First-principles data

crystal  symmetry  system  theory  remark  result  expt.
MnGaGe  I4/mmm  neutral Ga vacancy, 30-atom cell  r²SCAN  -  DOS within ~0.4 eV of E_F 0.487 states/eV per atom; spin polarization ratio near the Fermi energy -23.37 %; total spin magnetic moment of the cell 31.44 Bohr magnetons; largest atomic spin magnetic moment 3.405 Bohr magnetons  -
Hf6P3Se4S2  C2/m  -  rev-vdW-DF2  -  atomic volume 21.3 A^3/atom  -
Ti2RuNiSb2  I-42d  (110) surface plane, 8.5 Å thick film  HSE  -  calculated bandgap 0.70 eV  -
MoRh5Ga4  P4/mmm  (101) surface plane, 11.3 Å thick film  r2SCAN+rVV10  -  workfunction 4.05 eV  -
Ta2WVS8  Pmm2  Te(S) center (next to 1 Ta and 2 V), 1 in every 16 substituted  r2SCAN+D3(BJ)  -  DOS within ~0.4 eV of E_F 0.290 states/eV per atom; spin polarization ratio near the Fermi energy -6.81 %; total spin magnetic moment of the cell 3.894 Bohr magnetons; largest atomic spin magnetic moment 1.296 Bohr magnetons  -
SnSiO4  P63  -  WC  doubtful: it includes the strain energy of another functional's geometry  formation enthalpy -2.02 eV per atom  -
4H-ZnS  P63mc  Be substituting for Zn (site 1 of 2), 1 in 16  HSE  -  calculated widest DOS gap near the Fermi level E_F 3.449 eV; calculated E_LUMO − E_HOMO 3.449 eV  undoped ZnS (4H, P63mc): band gap = 3.85 eV
Pt2Cu13  P-1  -  rev-vdW-DF2  -  calculated bandgap 0.00 eV  -
Sr6IrRh  Amm2  neutral C interstitial, 24-atom cell  r2SCAN+D3(BJ)  -  DOS within ~0.4 eV of E_F 0.639 states/eV per atom  -
ZrAl8B18  C2/m  near pair  HSE  -  DOS within ~0.4 eV of E_F 0.116 states/eV per atom  -
Ba2ZnBi2  C2/c  -  HISS  -  calculated widest DOS gap near the Fermi level E_F 0.706 eV; calculated E_LUMO − E_HOMO 0.706 eV  -
KO3Br  R3m  (11-20) surface plane, 5.9 Å thick film  HSE06@PBE  -  EA 1.64 eV  -
Nb14VPt  P4/mmm  Pt(Nb) (q = 0) center (site 2 of 5), simulation box of 32 atoms  GGA-PBEsol  -  DOS within ~0.4 eV of E_F 0.933 states/eV per atom  -
Ni4AuS8  F-43m  Ni(S) (q = 0) center (4-fold site), 26-atom supercell, referenced to the pure elements  SevenNet-0 (machine-learned potential)  -  defect formation enthalpy ΔH_f 1.10 eV  -
LaNiRuGe2  I-4m2  (100) surface, 6.1 Å film  r2SCAN+rVV10  -  workfunction 3.78 eV  -
NbAuSe2  P63/mmc  (10-10) surface plane, 8.9 Å thick film  vdW-DF3-opt2  -  calculated bandgap 0.00 eV  -
HfTi2O  Cmmm  (100) surface plane, 9.2 Å thick film  SevenNet-l3i5 (machine-learned potential)  -  surface energy σ 1.04 J/m²  -
ordered Cd0.8Zn0.2Te  I-4m2  -  HSE  -  calculated widest DOS gap near the Fermi level E_F 1.579 eV; calculated E_LUMO − E_HOMO 1.579 eV  Cd0.8Zn0.2Te (alloy, F-43m): optical gap = 1.57 eV (300 K, transmission cut-on energy, optical transmission)
SnMoSe4  -  Te(Se) center (next to 2 Mo and 1 Sn) in a sheet, 1 in every 24 substituted  GGA-PBEsol  doubtful  workfunction 5.27 eV  -
Cu2NbVO6  R3  -  r²SCAN  -  atomic volume 10.6 A^3/atom  -
SrSiAs2  I-42d  -  N12-SX  -  average electron effective mass 0.38 m_e  -
CuSiF6  P-1  F(i) (q = 0) center, simulation box of 32 atoms  GGA-PBEsol  -  total spin magnetic moment of the cell 5 Bohr magnetons; largest atomic spin magnetic moment 0.893 Bohr magnetons  -
cubic CdSe  F-43m  C(Se) center, 1 in every 16 substituted  GGA-PBEsol  doubtful: the moment doesn't fit the electron count, so bands are partly filled on this k-mesh  total spin magnetic moment of the cell 0.889 Bohr magnetons; largest atomic spin magnetic moment 0.305 Bohr magnetons  -
ScHfSn  -  slab cut parallel to the (100) plane, ~8 Å slab cut parallel to {110} of the tetragonal parent structure, with Lu occupying the outermost Sc sites  HSE  -  workfunction 3.94 eV  -